Calculated properties

| Crystal | Space group | System | Method | Result | experiment |
|---|---|---|---|---|---|
| L12 Pd₃Ti | Pm3̄m, no. 221 | nickel-on-titanium substitution, 1 in 8 | r2SCAN | lattice parameter a 3.890 Å; doped-site bond distance d_avg, averaged over the 12 nearest neighbours 2.754 Å; relative change in volume per atom -0.620 % | - |
| B2 CoAl | Pm-3m | Li substituting for Al, 1 in 16 | PBEsol | lattice parameter a 2.826 Å; doped-site bond distance d_avg, averaged over the 8 nearest neighbours 2.464 Å; relative change in volume per atom -0.461 % | - |
| Al₃Co₄Ta | I4/mmm, no. 139 | zinc-on-aluminum substitution (site 2 of 2), 1 in 12 | r2SCAN | lattice parameter a 4.108 Å; cell length c 11.57 Å; doped-site bond distance d_avg, averaged over the 8 nearest neighbours 2.510 Å; relative change in volume per atom 0.016 % | - |
| ZnGaAlS4 | I-4 | Hg substituting for Zn, 1 in 5 | HSE06 | lattice parameter a 5.381 Å; cell length c 10.41 Å; doped-site bond distance d_avg, averaged over the 4 nearest neighbours 2.538 Å; relative change in volume per atom 1.656 % | - |
| GeTe | P4/m | - | r2SCAN | lattice parameter a 11.40 Å; cell length c 4.010 Å; mass per unit volume 5.106 g/cm³; mean nearest-neighbour distance 2.730 Å; shortest nearest-neighbor distance 2.717 Å | GeTe (R3m): density = 6.14 g/cm³ |
| WC-type HfS | P-6m2 | - | r2SCAN | lattice parameter a 3.393 Å; cell length c 3.435 Å; mass per unit volume 10.21 g/cm³; mean nearest-neighbour distance 2.605 Å; shortest nearest-neighbor distance 2.605 Å | a = 3.375, c = 3.435 Å (hexagonal) |
| MoNbSeTe₃ | P3m1, no. 156 | - | r²SCAN+rVV10 | lattice parameter a 3.562 Å; cell length c 13.85 Å | - |
| Cs₃H₂F | Immm, no. 71 | - | HSE06 | lattice parameter a 4.420 Å; length of lattice vector b 6.271 Å; cell length c 13.32 Å; mass per unit volume 3.774 g/cm³; mean nearest-neighbour distance 3.097 Å; average distance from Cs to its 6 nearest neighbors 3.135 Å | - |